[transition-state theory on optB88-vdW//r²SCAN+rVV10] pristine (100) surface of TiN, tricarbonyl(1,3-cyclohexadiene)ruthenium adsorbed on a full inhibitor layer of 3-hexyne (bound by hexyne → C6H9* + ½ H2; 2.8 per nm²), 1.78 nm² surface unit cell, gas-phase pressure of 10 Pa (remark: not checked against measurements; with estimated vibrations): log10(equilibrium coverage) of the molecularly adsorbed species at 250 °C, as a fraction of sites and with reactions neglected = -8.9
[r²SCAN+rVV10] amorphous HfO2 with 6.7 OH per nm², reaction O-[C6H12BO2]* + Hf(NMe2)4 → O-Hf(NMe2)3* + [C6H12BO2]NMe2 (Hf(NMe2)4 = tetrakis(dimethylamido)hafnium) at a full inhibitor layer of pinacolborane (bound by HBpin + H* → BC6H12O2* + H2; 3.3 per nm²), 1.19 nm² cell (remark: not checked against measurements; from a constrained structure, not a true saddle; one patch of a glass that a learned potential made): apparent activation energy relative to the separated reactants = 5.85 eV, Ea from the adsorbed state = 6.52 eV
[transition-state theory on r²SCAN+rVV10] (110) face of tungsten with a half monolayer of atomic oxygen adsorbed in threefold hollow positions (2×1 periodicity), reaction C4H9S* → C4H9* + S* at a full inhibitor layer of butanethiol (bound by BuSH → C4H9S* + ½ H2; 5.3 per nm²), slab cell with a surface area of 1.70 nm² (remark: this method missed its lab check on layers' densities and losses; a product that is written as adsorbed lies loose; the loss may only thin the layer; the product can fall back, so it assumes a further step that takes 1 s; the product is barely a minimum; the products may lie far above their lowest places; with estimated vibrations): log10 of the site-normalized net reaction rate in s⁻¹ at 150 °C, with competing channels neglected = -9.2, log10 of the site-normalized net reaction rate in s⁻¹ at 250 °C, with competing channels neglected = -7.4, log10 of the site-normalized net reaction rate in s⁻¹ at 350 °C, with competing channels neglected = -6.2, log10 of the site-normalized net reaction rate in s⁻¹ at 450 °C, with competing channels neglected = -5.3
[HSE06-D3(BJ)//r²SCAN+rVV10] amorphous SiO2 surface with an OH density of 4.1 nm⁻², reaction [C6H5O3P]H* + Ru(EtCp)2 → [C6H5O3P]Ru(EtCp)* + EtCpH (Ru(EtCp)2 = bis(ethylcyclopentadienyl)ruthenium) at a full inhibitor layer of phenylphosphonic acid (bound by PhPO3H2 + OH* → PC6H6O3* + H2O; 3.4 per nm²), less one molecule per cell,, slab cell with a surface area of 1.45 nm² (remark: not checked against measurements; an unconfirmed saddle; one patch of a glass that a learned potential made; the slab has a lower form): apparent activation energy relative to the separated reactants = 1.94 eV, Ea from the adsorbed state = 2.87 eV